First-principles data

With binary-encounter-Bethe (BEB) theory on Hartree-Fock orbitals with an ωB97M-V threshold, we obtain for gaseous SnH2Et (name: ethyldihydridotin) (remark: not checked against measurements) an electron-impact ionization rate coefficient (Maxwellian electrons, kT = 2 eV) of 5.9e-16 m³/s, an electron-impact ionization rate coefficient (Maxwellian electrons, kT = 3 eV) of 3.6e-15 m³/s, an electron-impact ionization rate coefficient (Maxwellian electrons, kT = 5 eV) of 1.9e-14 m³/s and an electron-impact ionization rate coefficient (Maxwellian electrons, kT = 10 eV) of 8.6e-14 m³/s.
Calculations on gaseous Mo(CO)5(N2) (name: pentacarbonyl(dinitrogen)molybdenum) with binary-encounter-Bethe (BEB) theory on Hartree-Fock orbitals with an ωB97M-V threshold (remark: not checked against measurements; its ionization threshold is unsure; Hartree-Fock's electronic state may differ from DFT's) yield an electron-impact ionization rate coefficient (Maxwellian electrons, kT = 2 eV) of 9e-16 m³/s, an electron-impact ionization rate coefficient (Maxwellian electrons, kT = 3 eV) of 5.1e-15 m³/s, an electron-impact ionization rate coefficient (Maxwellian electrons, kT = 5 eV) of 2.6e-14 m³/s and an electron-impact ionization rate coefficient (Maxwellian electrons, kT = 10 eV) of 1.2e-13 m³/s.
With binary-encounter-Bethe (BEB) theory on Hartree-Fock orbitals with an ωB97M-V threshold, we obtain for gaseous GaMe(NCO) (name: (isocyanato)(methyl)gallium) (remark: not checked against measurements) an electron-impact ionization rate coefficient (Maxwellian electrons, kT = 2 eV) of 3.2e-16 m³/s, an electron-impact ionization rate coefficient (Maxwellian electrons, kT = 3 eV) of 2.1e-15 m³/s, an electron-impact ionization rate coefficient (Maxwellian electrons, kT = 5 eV) of 1.2e-14 m³/s and an electron-impact ionization rate coefficient (Maxwellian electrons, kT = 10 eV) of 6.4e-14 m³/s.
With binary-encounter-Bethe (BEB) theory on Hartree-Fock orbitals with an ωB97M-V threshold, we obtain for gaseous GeF4(OH2) (name: aquatetrafluorogermanium) (remark: not checked against measurements) an electron-impact ionization rate coefficient (Maxwellian electrons, kT = 2 eV) of 1.1e-17 m³/s, an electron-impact ionization rate coefficient (Maxwellian electrons, kT = 3 eV) of 2.3e-16 m³/s, an electron-impact ionization rate coefficient (Maxwellian electrons, kT = 5 eV) of 3.1e-15 m³/s and an electron-impact ionization rate coefficient (Maxwellian electrons, kT = 10 eV) of 2.9e-14 m³/s.
Calculations on gaseous Mg(NEt2)(OH) (name: (diethylamido)(hydroxo)magnesium) with binary-encounter-Bethe (BEB) theory on Hartree-Fock orbitals with an ωB97M-V threshold (remark: not checked against measurements) yield an electron-impact ionization rate coefficient (Maxwellian electrons, kT = 2 eV) of 7.5e-16 m³/s, an electron-impact ionization rate coefficient (Maxwellian electrons, kT = 3 eV) of 4.5e-15 m³/s, an electron-impact ionization rate coefficient (Maxwellian electrons, kT = 5 eV) of 2.5e-14 m³/s and an electron-impact ionization rate coefficient (Maxwellian electrons, kT = 10 eV) of 1.2e-13 m³/s.
With binary-encounter-Bethe (BEB) theory on Hartree-Fock orbitals with an ωB97M-V threshold, we obtain for gaseous GaCl(NH2)2 (name: diamidochlorogallium) (remark: not checked against measurements) an electron-impact ionization rate coefficient (Maxwellian electrons, kT = 2 eV) of 2.4e-16 m³/s, an electron-impact ionization rate coefficient (Maxwellian electrons, kT = 3 eV) of 2e-15 m³/s, an electron-impact ionization rate coefficient (Maxwellian electrons, kT = 5 eV) of 1.4e-14 m³/s and an electron-impact ionization rate coefficient (Maxwellian electrons, kT = 10 eV) of 7.3e-14 m³/s.
With binary-encounter-Bethe (BEB) theory on Hartree-Fock orbitals with an ωB97M-V threshold, we obtain for gaseous GaMe(OSiH3) (name: methyl(siloxo)gallium) (remark: not checked against measurements) an electron-impact ionization rate coefficient (Maxwellian electrons, kT = 2 eV) of 3.8e-16 m³/s, an electron-impact ionization rate coefficient (Maxwellian electrons, kT = 3 eV) of 2.6e-15 m³/s, an electron-impact ionization rate coefficient (Maxwellian electrons, kT = 5 eV) of 1.5e-14 m³/s and an electron-impact ionization rate coefficient (Maxwellian electrons, kT = 10 eV) of 7.8e-14 m³/s.
Calculations on gaseous AsH (name: arsenic monohydride) with binary-encounter-Bethe (BEB) theory on Hartree-Fock orbitals with an ωB97M-V threshold (remark: not checked against measurements) yield an electron-impact ionization rate coefficient (Maxwellian electrons, kT = 2 eV) of 3.1e-16 m³/s, an electron-impact ionization rate coefficient (Maxwellian electrons, kT = 3 eV) of 2.1e-15 m³/s, an electron-impact ionization rate coefficient (Maxwellian electrons, kT = 5 eV) of 1.1e-14 m³/s and an electron-impact ionization rate coefficient (Maxwellian electrons, kT = 10 eV) of 4.5e-14 m³/s.
Calculations on gaseous ScCl2(SMe) (name: dichloro(methanethiolato)scandium) with binary-encounter-Bethe (BEB) theory on Hartree-Fock orbitals with an ωB97M-V threshold (remark: not checked against measurements; Hartree-Fock's electronic state may differ from DFT's) yield an electron-impact ionization rate coefficient (Maxwellian electrons, kT = 2 eV) of 4.1e-16 m³/s, an electron-impact ionization rate coefficient (Maxwellian electrons, kT = 3 eV) of 3.4e-15 m³/s, an electron-impact ionization rate coefficient (Maxwellian electrons, kT = 5 eV) of 2.3e-14 m³/s and an electron-impact ionization rate coefficient (Maxwellian electrons, kT = 10 eV) of 1.2e-13 m³/s.
Calculations on gaseous Ru(allyl)Br (name: (allyl)bromoruthenium) with binary-encounter-Bethe (BEB) theory on Hartree-Fock orbitals with an ωB97M-V threshold (remark: not checked against measurements; Hartree-Fock's electronic state may differ from DFT's) yield an electron-impact ionization rate coefficient (Maxwellian electrons, kT = 2 eV) of 6.6e-16 m³/s, an electron-impact ionization rate coefficient (Maxwellian electrons, kT = 3 eV) of 4.6e-15 m³/s, an electron-impact ionization rate coefficient (Maxwellian electrons, kT = 5 eV) of 2.6e-14 m³/s and an electron-impact ionization rate coefficient (Maxwellian electrons, kT = 10 eV) of 1.2e-13 m³/s.
Calculations on gaseous SnH2(NH2) (name: amidodihydridotin) with binary-encounter-Bethe (BEB) theory on Hartree-Fock orbitals with an ωB97M-V threshold (remark: not checked against measurements) yield an electron-impact ionization rate coefficient (Maxwellian electrons, kT = 2 eV) of 4.9e-16 m³/s, an electron-impact ionization rate coefficient (Maxwellian electrons, kT = 3 eV) of 2.9e-15 m³/s, an electron-impact ionization rate coefficient (Maxwellian electrons, kT = 5 eV) of 1.5e-14 m³/s and an electron-impact ionization rate coefficient (Maxwellian electrons, kT = 10 eV) of 6.4e-14 m³/s.
Calculations on gaseous Co(CO)(NO)(PF3) (name: carbonyl(nitrosyl)(trifluorophosphine)cobalt) with binary-encounter-Bethe (BEB) theory on Hartree-Fock orbitals with an ωB97M-V threshold (remark: not checked against measurements; its ionization threshold is unsure; Hartree-Fock's electronic state may differ from DFT's; spin-contaminated) yield an electron-impact ionization rate coefficient (Maxwellian electrons, kT = 2 eV) of 2.3e-16 m³/s, an electron-impact ionization rate coefficient (Maxwellian electrons, kT = 3 eV) of 1.5e-15 m³/s, an electron-impact ionization rate coefficient (Maxwellian electrons, kT = 5 eV) of 9.6e-15 m³/s and an electron-impact ionization rate coefficient (Maxwellian electrons, kT = 10 eV) of 5.8e-14 m³/s.
Calculations on gaseous SiHCl (name: chlorosilylene) with binary-encounter-Bethe (BEB) theory on Hartree-Fock orbitals with an ωB97M-V threshold (remark: not checked against measurements) yield an electron-impact ionization rate coefficient (Maxwellian electrons, kT = 2 eV) of 2.9e-16 m³/s, an electron-impact ionization rate coefficient (Maxwellian electrons, kT = 3 eV) of 2.1e-15 m³/s, an electron-impact ionization rate coefficient (Maxwellian electrons, kT = 5 eV) of 1.3e-14 m³/s and an electron-impact ionization rate coefficient (Maxwellian electrons, kT = 10 eV) of 5.8e-14 m³/s.
Calculations on gaseous SiH2(NEt2)2 (name: bis(diethylamino)silane (BDEAS)) with binary-encounter-Bethe (BEB) theory on Hartree-Fock orbitals with an ωB97M-V threshold (remark: not checked against measurements) yield an electron-impact ionization rate coefficient (Maxwellian electrons, kT = 2 eV) of 7e-16 m³/s, an electron-impact ionization rate coefficient (Maxwellian electrons, kT = 3 eV) of 5.2e-15 m³/s, an electron-impact ionization rate coefficient (Maxwellian electrons, kT = 5 eV) of 3.4e-14 m³/s and an electron-impact ionization rate coefficient (Maxwellian electrons, kT = 10 eV) of 1.9e-13 m³/s.
With binary-encounter-Bethe (BEB) theory on Hartree-Fock orbitals with an ωB97M-V threshold, we obtain for gaseous ZrFCl3 (name: trichlorofluorozirconium) (remark: not checked against measurements; Hartree-Fock's electronic state may differ from DFT's) an electron-impact ionization rate coefficient (Maxwellian electrons, kT = 2 eV) of 1.2e-16 m³/s, an electron-impact ionization rate coefficient (Maxwellian electrons, kT = 3 eV) of 1.5e-15 m³/s, an electron-impact ionization rate coefficient (Maxwellian electrons, kT = 5 eV) of 1.3e-14 m³/s and an electron-impact ionization rate coefficient (Maxwellian electrons, kT = 10 eV) of 7.9e-14 m³/s.
With binary-encounter-Bethe (BEB) theory on Hartree-Fock orbitals with an ωB97M-V threshold, we obtain for gaseous RuCl (name: ruthenium monochloride) (remark: not checked against measurements; its ionization threshold is unsure; Hartree-Fock's electronic state may differ from DFT's) an electron-impact ionization rate coefficient (Maxwellian electrons, kT = 2 eV) of 5.2e-16 m³/s, an electron-impact ionization rate coefficient (Maxwellian electrons, kT = 3 eV) of 3.5e-15 m³/s, an electron-impact ionization rate coefficient (Maxwellian electrons, kT = 5 eV) of 1.9e-14 m³/s and an electron-impact ionization rate coefficient (Maxwellian electrons, kT = 10 eV) of 8.1e-14 m³/s.
With binary-encounter-Bethe (BEB) theory on Hartree-Fock orbitals with an ωB97M-V threshold, we obtain for gaseous TiCp(NMe2)3 (name: (cyclopentadienyl)tris(dimethylamido)titanium) (remark: not checked against measurements; Hartree-Fock's electronic state may differ from DFT's) an electron-impact ionization rate coefficient (Maxwellian electrons, kT = 2 eV) of 1.6e-15 m³/s, an electron-impact ionization rate coefficient (Maxwellian electrons, kT = 3 eV) of 9.6e-15 m³/s, an electron-impact ionization rate coefficient (Maxwellian electrons, kT = 5 eV) of 5.3e-14 m³/s and an electron-impact ionization rate coefficient (Maxwellian electrons, kT = 10 eV) of 2.6e-13 m³/s.
Calculations on gaseous MoCl2I (name: dichloroiodomolybdenum) with binary-encounter-Bethe (BEB) theory on Hartree-Fock orbitals with an ωB97M-V threshold (remark: not checked against measurements; Hartree-Fock's electronic state may differ from DFT's) yield an electron-impact ionization rate coefficient (Maxwellian electrons, kT = 2 eV) of 4.2e-16 m³/s, an electron-impact ionization rate coefficient (Maxwellian electrons, kT = 3 eV) of 3.5e-15 m³/s, an electron-impact ionization rate coefficient (Maxwellian electrons, kT = 5 eV) of 2.3e-14 m³/s and an electron-impact ionization rate coefficient (Maxwellian electrons, kT = 10 eV) of 1.1e-13 m³/s.
Calculations on gaseous PbI3 (name: lead triiodide) with binary-encounter-Bethe (BEB) theory on Hartree-Fock orbitals with an ωB97M-V threshold (remark: not checked against measurements; too low, as an outer core shell is left out) yield an electron-impact ionization rate coefficient (Maxwellian electrons, kT = 2 eV) of 1.1e-15 m³/s, an electron-impact ionization rate coefficient (Maxwellian electrons, kT = 3 eV) of 7.6e-15 m³/s, an electron-impact ionization rate coefficient (Maxwellian electrons, kT = 5 eV) of 4.2e-14 m³/s and an electron-impact ionization rate coefficient (Maxwellian electrons, kT = 10 eV) of 1.8e-13 m³/s.
With binary-encounter-Bethe (BEB) theory on Hartree-Fock orbitals with an ωB97M-V threshold, we obtain for gaseous Y(MeCp)3 (name: tris(methylcyclopentadienyl)yttrium) (remark: not checked against measurements; Hartree-Fock's electronic state may differ from DFT's) an electron-impact ionization rate coefficient (Maxwellian electrons, kT = 2 eV) of 2.5e-15 m³/s, an electron-impact ionization rate coefficient (Maxwellian electrons, kT = 3 eV) of 1.4e-14 m³/s, an electron-impact ionization rate coefficient (Maxwellian electrons, kT = 5 eV) of 7.2e-14 m³/s and an electron-impact ionization rate coefficient (Maxwellian electrons, kT = 10 eV) of 3.3e-13 m³/s.
Calculations on gaseous AlMe2(iPr) (name: isopropyldimethylaluminium) with binary-encounter-Bethe (BEB) theory on Hartree-Fock orbitals with an ωB97M-V threshold (remark: not checked against measurements) yield an electron-impact ionization rate coefficient (Maxwellian electrons, kT = 2 eV) of 4.5e-16 m³/s, an electron-impact ionization rate coefficient (Maxwellian electrons, kT = 3 eV) of 3.5e-15 m³/s, an electron-impact ionization rate coefficient (Maxwellian electrons, kT = 5 eV) of 2.3e-14 m³/s and an electron-impact ionization rate coefficient (Maxwellian electrons, kT = 10 eV) of 1.2e-13 m³/s.
Calculations on gaseous NbI2 (name: niobium diiodide) with binary-encounter-Bethe (BEB) theory on Hartree-Fock orbitals with an ωB97M-V threshold (remark: not checked against measurements; Hartree-Fock's electronic state may differ from DFT's) yield an electron-impact ionization rate coefficient (Maxwellian electrons, kT = 2 eV) of 8.9e-16 m³/s, an electron-impact ionization rate coefficient (Maxwellian electrons, kT = 3 eV) of 6.2e-15 m³/s, an electron-impact ionization rate coefficient (Maxwellian electrons, kT = 5 eV) of 3.4e-14 m³/s and an electron-impact ionization rate coefficient (Maxwellian electrons, kT = 10 eV) of 1.4e-13 m³/s.
Calculations on gaseous Ru(dmbd) (name: (2,3-dimethylbutadiene)ruthenium) with binary-encounter-Bethe (BEB) theory on Hartree-Fock orbitals with an ωB97M-V threshold (remark: not checked against measurements; Hartree-Fock's electronic state may differ from DFT's) yield an electron-impact ionization rate coefficient (Maxwellian electrons, kT = 2 eV) of 2.9e-15 m³/s, an electron-impact ionization rate coefficient (Maxwellian electrons, kT = 3 eV) of 1.3e-14 m³/s, an electron-impact ionization rate coefficient (Maxwellian electrons, kT = 5 eV) of 5.3e-14 m³/s and an electron-impact ionization rate coefficient (Maxwellian electrons, kT = 10 eV) of 2.1e-13 m³/s.
Calculations on gaseous WCpH2 (name: (cyclopentadienyl)dihydridotungsten) with binary-encounter-Bethe (BEB) theory on Hartree-Fock orbitals with an ωB97M-V threshold (remark: not checked against measurements; Hartree-Fock's electronic state may differ from DFT's; a ground state's spin is unsure) yield an electron-impact ionization rate coefficient (Maxwellian electrons, kT = 2 eV) of 7.8e-16 m³/s, an electron-impact ionization rate coefficient (Maxwellian electrons, kT = 3 eV) of 5.1e-15 m³/s, an electron-impact ionization rate coefficient (Maxwellian electrons, kT = 5 eV) of 2.8e-14 m³/s and an electron-impact ionization rate coefficient (Maxwellian electrons, kT = 10 eV) of 1.3e-13 m³/s.
With binary-encounter-Bethe (BEB) theory on Hartree-Fock orbitals with an ωB97M-V threshold, we obtain for gaseous Y(NH2) (name: amidoyttrium) (remark: not checked against measurements; Hartree-Fock's electronic state may differ from DFT's) an electron-impact ionization rate coefficient (Maxwellian electrons, kT = 2 eV) of 3.5e-15 m³/s, an electron-impact ionization rate coefficient (Maxwellian electrons, kT = 3 eV) of 1.3e-14 m³/s, an electron-impact ionization rate coefficient (Maxwellian electrons, kT = 5 eV) of 4.1e-14 m³/s and an electron-impact ionization rate coefficient (Maxwellian electrons, kT = 10 eV) of 1.2e-13 m³/s.
Calculations on gaseous VBr3 (name: vanadium tribromide) with binary-encounter-Bethe (BEB) theory on Hartree-Fock orbitals with an ωB97M-V threshold (remark: not checked against measurements; its ionization threshold is unsure; Hartree-Fock's electronic state may differ from DFT's) yield an electron-impact ionization rate coefficient (Maxwellian electrons, kT = 2 eV) of 3.7e-16 m³/s, an electron-impact ionization rate coefficient (Maxwellian electrons, kT = 3 eV) of 3.3e-15 m³/s, an electron-impact ionization rate coefficient (Maxwellian electrons, kT = 5 eV) of 2.2e-14 m³/s and an electron-impact ionization rate coefficient (Maxwellian electrons, kT = 10 eV) of 1.1e-13 m³/s.
With binary-encounter-Bethe (BEB) theory on Hartree-Fock orbitals with an ωB97M-V threshold, we obtain for gaseous ZnEt(OSiMe3) (name: ethyl(trimethylsiloxo)zinc) (remark: not checked against measurements) an electron-impact ionization rate coefficient (Maxwellian electrons, kT = 2 eV) of 3.7e-16 m³/s, an electron-impact ionization rate coefficient (Maxwellian electrons, kT = 3 eV) of 3.3e-15 m³/s, an electron-impact ionization rate coefficient (Maxwellian electrons, kT = 5 eV) of 2.4e-14 m³/s and an electron-impact ionization rate coefficient (Maxwellian electrons, kT = 10 eV) of 1.4e-13 m³/s.
With binary-encounter-Bethe (BEB) theory on Hartree-Fock orbitals with an ωB97M-V threshold, we obtain for gaseous HfCl3(NCO) (name: trichloro(isocyanato)hafnium) (remark: not checked against measurements; Hartree-Fock's electronic state may differ from DFT's) an electron-impact ionization rate coefficient (Maxwellian electrons, kT = 2 eV) of 1.7e-16 m³/s, an electron-impact ionization rate coefficient (Maxwellian electrons, kT = 3 eV) of 2e-15 m³/s, an electron-impact ionization rate coefficient (Maxwellian electrons, kT = 5 eV) of 1.6e-14 m³/s and an electron-impact ionization rate coefficient (Maxwellian electrons, kT = 10 eV) of 9.8e-14 m³/s.
Calculations on gaseous SnMe(NH2) (name: amido(methyl)tin) with binary-encounter-Bethe (BEB) theory on Hartree-Fock orbitals with an ωB97M-V threshold (remark: not checked against measurements) yield an electron-impact ionization rate coefficient (Maxwellian electrons, kT = 2 eV) of 6.4e-16 m³/s, an electron-impact ionization rate coefficient (Maxwellian electrons, kT = 3 eV) of 3.8e-15 m³/s, an electron-impact ionization rate coefficient (Maxwellian electrons, kT = 5 eV) of 2e-14 m³/s and an electron-impact ionization rate coefficient (Maxwellian electrons, kT = 10 eV) of 8.4e-14 m³/s.
Calculations on gaseous BMe(AsH3) (name: (arsine)(methyl)boron) with binary-encounter-Bethe (BEB) theory on Hartree-Fock orbitals with an ωB97M-V threshold (remark: not checked against measurements; a ground state's spin is unsure) yield an electron-impact ionization rate coefficient (Maxwellian electrons, kT = 2 eV) of 7.3e-16 m³/s, an electron-impact ionization rate coefficient (Maxwellian electrons, kT = 3 eV) of 4.2e-15 m³/s, an electron-impact ionization rate coefficient (Maxwellian electrons, kT = 5 eV) of 2.1e-14 m³/s and an electron-impact ionization rate coefficient (Maxwellian electrons, kT = 10 eV) of 9.1e-14 m³/s.
With binary-encounter-Bethe (BEB) theory on Hartree-Fock orbitals with an ωB97M-V threshold, we obtain for gaseous WF5(OtBu) (name: (tert-butoxo)pentafluorotungsten) (remark: not checked against measurements; Hartree-Fock's electronic state may differ from DFT's) an electron-impact ionization rate coefficient (Maxwellian electrons, kT = 2 eV) of 8.8e-17 m³/s, an electron-impact ionization rate coefficient (Maxwellian electrons, kT = 3 eV) of 1.1e-15 m³/s, an electron-impact ionization rate coefficient (Maxwellian electrons, kT = 5 eV) of 1.1e-14 m³/s and an electron-impact ionization rate coefficient (Maxwellian electrons, kT = 10 eV) of 8.3e-14 m³/s.
Calculations on gaseous CF3CF=CHF (name: (Z)-1,2,3,3,3-pentafluoropropene) with binary-encounter-Bethe (BEB) theory on Hartree-Fock orbitals with an ωB97M-V threshold (remark: not checked against measurements) yield an electron-impact ionization rate coefficient (Maxwellian electrons, kT = 2 eV) of 5.3e-17 m³/s, an electron-impact ionization rate coefficient (Maxwellian electrons, kT = 3 eV) of 5.2e-16 m³/s, an electron-impact ionization rate coefficient (Maxwellian electrons, kT = 5 eV) of 4.5e-15 m³/s and an electron-impact ionization rate coefficient (Maxwellian electrons, kT = 10 eV) of 3.5e-14 m³/s.